| formula | space group | theory | computed smallest direct gap [eV] |
|---|---|---|---|
| GaAl3PAs3 | Cm | DFT-HSE06 | 2.379 |